DFT (PBEsol) gives the (001) facet of MgTi4N5 (Immm) (22.4-Å-thick slab) a surface energy of 3.17 J/m².
HSE06 hybrid DFT predicts that the (010) surface of BaMo2F8 (Immm) (8.3 Å film) (remark: not the ground state) has a net moment of 0.55 μB per atom.
r2SCAN+rVV10 predicts that the (11-20) facet of ZrNbAlC (P-6m2) (6.3-Å-thick slab) has a work function of 3.19 eV.
PET-OMat-S (machine-learned potential) gives Si substituting for Ge in CaRh6Ge3Sb (P-6m2) (1 in 9) a substitution energy of -0.47 eV.
r2SCAN meta-GGA predicts that Hf2Zr6ON (Fm-3m) has a transverse speed of sound in a polycrystal of 3.022 km/s and an elastic Debye temperature of 376.8 K.
DFT (PBEsol) predicts that the (101) surface of Co2ZnAl3 (P4/mmm) (10.9 Å film) has a work function of 4.22 eV.
rVV10 gives a sheet of Ag2HfCl6 (P-31m) (2 layers) a computed band gap of 2.46 eV.
r2SCAN-L gives TiSbTe (Immm) a computed band gap of 0.00 eV.
HSEsol gives the (10-10) surface of SrMg2Au4Al (R-3m) (5.2 Å film) a work function of 3.66 eV.
HSE12s gives the (10-10) surface of FeCo5 (P-3m1) (13.6 Å film) (remark: doubtful: the cells may differ in a second way, such as a distortion that only some of them made, so their differences needn't come from the stated change) a density of states within about 0.2 eV of the Fermi level of 0.218 states/eV per atom, a spin polarisation near the Fermi level of 7.53 % and a largest spin moment on one atom of 3.385 μB.
DFT (PBEsol) gives the (100) facet of BaCrS2 (P4/nmm) (6.8-Å-thick slab) a work function of 3.24 eV.
PBEsol+DMFT gives Ir_Co in full-Heusler Co2FeSi (on 1 of 16 sublattice sites) a largest lasting moment of a d shell in the paramagnet of 2.533 μB and a largest instantaneous moment of a d shell of 2.734 μB.
MGGAC gives the (101) facet of Mn2GeSe4 (I-42m) (5.1-Å-thick slab) (remark: not the ground state) an electron affinity of 4.42 eV.
DFT (PBEsol) gives the (001) facet of Ca5Au2 (C2/c) (3.8-Å-thick slab) a density of states within about 0.2 eV of the Fermi level of 0.543 states/eV per atom.
MACE-MPA-0 (machine-learned potential) gives TiNbCo2Si2 (Cm) a volume of 14.7 Å³ per atom.
r2SCAN meta-GGA gives the (100) facet of Pd8Cu3 (C2/m) (8.3-Å-thick slab) a work function of 4.90 eV.
DFT (PBEsol) gives Pt_Fe in Mn3FeB4 (Pm) (on 1 of 4 sublattice sites) a lattice constant a of 4.067 Å, a lattice constant b of 2.984 Å, a lattice constant c of 5.396 Å, a mean distance from the doped site to its 7 nearest neighbours of 2.231 Å and a change in volume per atom of 2.262 %.
r2SCAN meta-GGA gives the (100) surface of Cs2Tl3Cl5 (C2/m) (20.0 Å film) a surface energy of 0.23 J/m².
r2SCAN meta-GGA gives Ga_Si (10-fold site) in Co2AuSi4 (R-3m) (on 1 of 16 sublattice sites) a density of states within about 0.4 eV of the Fermi level of 0.374 states/eV per atom.
PET-OMat-S (machine-learned potential) predicts that Ga_Au in AuCu (Pmma) (on 1 of 16 sublattice sites) has a substitution energy of -0.13 eV.
HISS predicts that the (010) facet of Sc2S2Te (Immm) (10.1-Å-thick slab) has an ionization potential of 6.26 eV.
rMS-RPBEl gives Ba2Pd3Ga4Sn (C222) a density of states within about 0.4 eV of the Fermi level of 0.535 states/eV per atom.
HSE06 hybrid DFT gives Zn substituting for Pd in MnP-type PdSi (Pnma) (1 in 16) a substitution energy of 2.40 eV.
HSEsol predicts that Si_C in Ni3C (R-3c) (on 1 of 8 sublattice sites) has a density of states within about 0.4 eV of the Fermi level of 0.326 states/eV per atom.